First-principles data

According to SevenNet-0 (machine-learned potential), AuRh7 (No. 225) (ε_[110] = +2.4%, uniaxial) has an elastic strain energy of 3.917 meV per atom and a σ (uniaxial, tension positive) of 3.314 GPa.
At the PBEsol level, GaPt2Sc3 (No. 71) ((010)-plane biaxial strain: +1%) shows an average DOS within approximately ±0.2 eV of the Fermi level of 0.543 states/eV per atom, an elastic strain energy of 1.477 meV per atom and an average in-plane normal stress (+ tensile, − compressive) of 1.419 GPa.
According to AK13, Zr2TiS4Se2 (P3m1) has a calculated bandgap of 0.35 eV.
At the r2SCAN level, RbKTiCl6 (I-4) shows a c33 of 22.91 GPa, a c44 of 10.50 GPa, a Poisson's ratio νH in the Hill approximation of 0.275, a polycrystalline P-wave velocity of 3.177 km s⁻¹, a polycrystalline shear wave velocity of 1.769 km s⁻¹ and a ΘD (elastic) of 195.3 K.
At the SCAN level, CaMgMo2N6 (No. 1) ((010)-plane biaxial strain: +1%) shows a mh* (harmonic average over directions) of 1.082 mₑ.
According to PBEsol, Co5MoPtTi (No. 25) (remark: without LO-TO splitting) has a highest-frequency Γ mode without LO–TO splitting of 281 cm⁻¹.
According to PBEsol, Hf2N4TiZr (No. 47) has a ΘD (elastic) of 603.7 K.
According to SCAN+rVV10, Lu3MgRh3Zn2 (No. 38) (remark: doubtful: it includes the strain energy of another functional's geometry) has a formation energy per atom of -0.77 eV atom⁻¹.